Computed values

1. MoSi2 in I4/mmm, Sb migration by the interstitial mechanism: RPBE on r2SCAN geometries (remark: not checked against measurements) migration energy in the (001) plane 2.75 eV, upper-bound activation energy for migration in three dimensions 3.82 eV
2. silicon on the carbon site near the interface of SiO2 with the polar faces of 4H-SiC (model 3), depth 3.0 Å in 4H-SiC from interface 2, C-face (000-1) 4H-SiC/SiO2, 4-fold Si-coordinated site: hybrid DFT (HSE06) (remark: one site in one model; this method missed its lab check) isotropic 29Si hyperfine parameter at the most spin-polarized atom in charge state +1 -10.9 MHz
3. a-In-Zn-O (cation ratio In:Zn = 1:1), Zn atom (bonded to 4 O; 3.31 Å from the defect) at an O vacancy holding one H (charge +1; as H on metal; the missing O was bonded to 1 In and 2 Zn; nearest metals Zn at 1.7 Å, Zn at 1.9 Å, In at 2.2 Å, Zn at 3.3 Å and Zn at 3.5 Å): DFT (r2SCAN) (remark: such values missed their lab check; a learned potential made the glass) C_Q(⁶⁷Zn) 16.4 MHz, quadrupolar asymmetry parameter η_Q 0.37
4. amorphous Al2O3 with 7.2 OH per nm², O atom (bonded to C and Ti, and to Al of the surface; O-C 1.45 Å, O-Ti 1.95 Å, O-surface Al 1.84 Å) of intact adsorbed Ti(OiPr)4, coverage 0.45 per nm²: HSE06 ΔSCF on r2SCAN+rVV10 geometries (remark: not checked against measurements; one small patch, and a learned potential made the glass; the surface is metastable, as it has a lower form; a bond of the surface opens) core-level O 1s binding-energy shift relative to O bonded to C and Ti in gaseous Ti(OiPr)4 1.13 eV
5. uncovered (100) face of Si0.5Ge0.5, reconstructed into asymmetric dimers with primitive (2×2) periodicity, reacted SiF4 (split into F3Si (on Ge) and F (on Si)), adsorbed at an areal density of 0.82/nm²: r2SCAN on r2SCAN+rVV10 geometries (remark: one random arrangement of the alloy; other products may be lower) vacuum level with the adsorbate relative to that of the adsorbate-free surface 0.42 eV
6. (111) crystal plane of beta-phase PbF2, as a surface, ligand transfer F* + AlCl(CH3)2 → Cl* + AlF(CH3)2, which hands Cl to a top Pb atom (originally bonded to 7 F), 1.35 nm² supercell: rev-vdW-DF2//r2SCAN+rVV10 (remark: not checked against measurements; may include a rearrangement of the surface) ΔE (most strongly bound state found → separated products) 2.07 eV
7. baddeleyite-type hafnium dioxide, Sn-N pair (Sn_{Hf}–N_{i}), charge 0, spin 1/2, about C1 symmetry, nucleus: O with 1 Sn at 2.02 Å and 2 Hf at 2.02 to 2.13 Å, 2.76 Å from the atom with the most spin: PBEsol on HSE06 geometries ¹⁷O Fermi contact term -9.19 MHz, anisotropic part b of the ¹⁷O hyperfine interaction (A∥ = a_iso + 2b) -4.30 MHz, C_Q(¹⁷O) -2.44 MHz, Voronoi atomic spin population ρ 0.026 electrons
8. gaseous Htriaz, name: 1,3-diisopropyltriazene: CCSD(T)//ωB97X-D3(BJ) (remark: not checked against measurements; more diffuse functions might bind the anion more; the ion is at best metastable) anion VDE -0.11 eV
9. beta-trisilicon tetranitride in P63/m, Ir at an interstitial site (Ir_{i}), charge -2, spin 1/2, about C3h symmetry, nucleus: Si with 4 N at 1.78 to 1.86 Å and 1 Ir at 2.45 Å, 2.45 Å from the atom with the most spin, mean of 3 alike: hybrid DFT (HSE06) (remark: this charge is never the stable one; the isotropic part lacks core polarization) smallest-magnitude principal value of the ²⁹Si hyperfine tensor -2.59 MHz, intermediate-magnitude principal value of the ²⁹Si hyperfine tensor -2.70 MHz, silicon-29 hyperfine interaction along the principal axis of strongest coupling -16.9 MHz
10. wurtzite ZnO in P63mc, Al on Zn's site, charge +1, C3v symmetry, local vibrational mode: the 4th highest of 5, 2-fold degenerate, in a phonon gap: DFT (r2SCAN) KE(defect Al)/KE(mode) 0.29, proportion of the vibrational mode's kinetic energy carried by an O neighbour 1.79 Å away from the Al of the defect (greatest share of 4 such neighbours) 0.11, proportion of the vibrational mode's kinetic energy carried by an O neighbour 1.79 Å away from the Al of the defect (2nd greatest share of 4 such neighbours) 0.10, kinetic energy distribution (KED) fraction for the 3rd most contributing of 4 O atoms located 1.79 Å from the defect Al 0.10, proportion of the mode's vibrational kinetic energy localized on one O neighbor 1.79 Å from the Al of the defect (4th highest of 4 such neighbors) 0.05, squared amplitude of the normalised mass-weighted eigenvector on a nearby Zn atom (highest value among 4 such atoms) 0.04
11. amorphous InGaZnO_x (In/Ga/Zn molar ratio 1/3/6), O atom (bonded to 1 In and 2 Zn; 2.87 Å from the defect) at an O vacancy holding one H (charge +1; as H on metal; the missing O was bonded to 4 Zn; nearest metals Zn at 1.8 Å, Zn at 2.1 Å, Zn at 2.7 Å, Zn at 2.8 Å and Ga at 3.5 Å): LAK on r2SCAN geometries (remark: such values missed their lab check; a learned potential made the glass) C_Q (e²qQ/h) of ¹⁷O 4.30 MHz
12. glassy Ga2O3, O atom (neighbours Ga at 1.83 Å (which has 4 O), Ga at 1.85 Å (4 O); 3.94 Å from the defect) at an O vacancy holding one H (charge -1; as H on metal; the missing O was bonded to 3 Ga; nearest metals Ga at 1.4 Å, Ga at 1.7 Å, Ga at 2.1 Å, Ga at 3.1 Å and Ga at 3.5 Å): r2SCAN ΔSCF (remark: not checked against measurements; a learned potential made the glass; metals trap two of the electrons; without the cell's charged background, about 0.2 eV higher per unit of positive charge) ΔE_B(O 1s) with respect to the pristine-film O average -0.51 eV
13. W(CH3)6 + GeH4 → WH(CH3)5 + GeH3CH3 ligand-exchange transition state in the gas phase, singlet reaction channel: ωB97X-D3(BJ) distance between the W and C atoms of the bond being broken 2.52 Å, W-C Mayer bond order (breaking bond) 0.43, distance between the Ge and H atoms of the bond being broken 1.89 Å, Ge-H Mayer bond order (breaking bond) 0.19, length of the forming W–H bond 1.71 Å, MBO(W···H) for the bond being formed 0.68
14. surface-fluorinated rutile-type SnO2(110) with an areal F density of 9.3 nm⁻², reaction Sn* + 4 F* + 4 Si(CH3)3(OCH3)(g) → Sn vacancy + Sn(OCH3)4(g) + 4 SiF(CH3)3(g) at a top Sn atom (originally bonded to 5 O and 1 F), 1.29 nm² supercell: RPBE//r2SCAN+rVV10 (remark: r2SCAN+rVV10 missed its lab check on which materials etch; sensitive to the slab's thickness) overall ΔE per removed atom 1.67 eV
15. low quartz (silicon(IV) oxide), Ge-Mg pair (Ge_{Si}–Mg_{Si}), charge -1, spin 1/2, about C1 symmetry, nucleus: O with 2 Si at 1.61 to 1.63 Å, 5.01 Å from the atom with the most spin: PBEsol on HSE06 geometries (remark: HSE06, which gave the structure, may spread the hole too far) ¹⁷O Fermi contact term -0.10 MHz, anisotropic part b of the ¹⁷O hyperfine interaction (A∥ = a_iso + 2b) -6.64 MHz, C_Q(¹⁷O) -4.97 MHz, Voronoi atomic spin population ρ 0.039 electrons
16. hexagonal Re (rhenium) in P63/mmc, free-standing [10-10] nanowire (d = 0.56 nm), 8 atoms/cell: PBEsol on rescaled r2SCAN geometries (remark: this method missed its lab check on elements' work functions) electron work function 3.99 eV
17. monoclinic HfO2, space group P21/c, with Mg on 3.12% and Nb on 6.25% of cation sites, σ = 0, single SQS configuration, Hf29Nb2MgO64: DFT-LDA (remark: not checked against measurements) relative energy (polar Pca2_1 phase = 0) -47.8 meV per formula unit
18. attack of aqueous F⁻, accompanied by NH4⁺, on SiGe (modeled by the GeH2(OH)-SiH3 cluster) with rupture of the Ge–Si bond, associative route in 1 M pre-associated etchant with 3 extra explicit solvent waters: LC-ωPBE-D3(BJ)/SMD//B3LYP-D4 (remark: this method missed its lab check) ΔG(separated reactants → reactant complex) at 25 °C 25.8 kJ/mol, ΔG of the first intermediate (adduct) vs. separated reactants at 25 °C 33.3 kJ/mol, Gibbs free energy of the second intermediate (bond cleaved, new group on the central atom) relative to the separated reactants at 25 °C 149.1 kJ/mol, ΔG‡ for H transfer via TS3 measured from the separated reactants at 25 °C 148.6 kJ/mol, ΔG of the product complex vs. separated reactants (25 °C) 30.4 kJ/mol
19. solid Fe(C7H5Cl2)(C5H5) (C7H5Cl2 has SMILES ClC(Cl)=C[c-]1cccc1), P21/c phase, molecular solid, 4 formula units in each primitive cell: r2SCAN-D4//rev-vdW-DF2 (remark: the same calculation in rev-vdW-DF2 missed its lab check on differences between like compounds) electronic sublimation energy (no vibrational corrections) 96.5 kJ/mol, heat of sublimation at 298 K 91.4 kJ/mol, D4 dispersion contribution to the static sublimation energy 60.2 kJ/mol
20. outward hopping of Cl at the Si termination of TaSi2(10-12), 1.0 Cl nm⁻², initial state: lowest-energy site 2.15–4.3 Å deep, final state: lowest-energy site ≤ 2.15 Å deep: rev-vdW-DF2 (remark: not checked against measurements; metastable, as a structure with a displaced host atom lies over 1 eV lower; the saddle leads to a state with a displaced host atom; not the effective barrier, as the route passes a lower minimum that would trap the atom) saddle-point energy relative to the initial site, ZPE not included 0.01 eV
21. CH3Br* → CH3* + Br* on Si-terminated ZrSi2(021) (c < a < b): rev-vdW-DF2 (remark: this method missed its lab check) intrinsic activation energy of the surface step, from the adsorbed reactant 0.68 eV, transition-state energy referenced to the vapor-phase reactant 0.09 eV
22. clean RuAl(110) surface, C atom (bonded to 3 H and N; C-N 1.44 Å; one of 2 alike) of intact adsorbed Ti(NMe2)4, adsorbed at an areal density of 1.00/nm²: PBEsol ΔSCF on r2SCAN+rVV10 geometries (remark: not checked against measurements) core-level C 1s binding-energy shift (relative to C bonded to 3 H and N in gaseous Ti(NMe2)4, a mean over 8 such atoms, after adding the adsorbate-free surface's work function) -0.60 eV
23. tetragonal SrTiO3 in I4/mcm, Ir on Ti's site, charge 0, spin 1/2, about C1 symmetry, nucleus: O with 1 Ti at 1.94 Å, 1 Ir at 1.97 Å and 2 Sr at 2.67 to 2.70 Å, 1.97 Å from the atom with the most spin, mean of 2 alike: hybrid DFT (HSE06) (remark: some of the distortion may be the host's own) ¹⁷O Fermi contact term -3.94 MHz, anisotropic part b of the ¹⁷O hyperfine interaction (A∥ = a_iso + 2b) -11.3 MHz, C_Q(¹⁷O) -4.85 MHz, electric field gradient asymmetry parameter 0.39, Voronoi atomic spin population ρ 0.071 electrons, N_s↑ − N_s↓ in the atom's PAW sphere 0.001 electrons
24. Sn substituting for one Si atom at a depth of 1.6 Å in Ni/Si-terminated NiSi(010), b < a < c setting: r2SCAN+rVV10 on rescaled rev-vdW-DF2 geometries (remark: the same calculation in rev-vdW-DF2 missed its lab check on pure metals; metastable, as a structure with a displaced host atom lies lower) formation energy of substitutional Sn on the Si site (relative to bulk solid α-Sn and Si) 1.42 eV, seg. energy (ref. like site at depth 5.0 Å, negative favors this site) 0.00 eV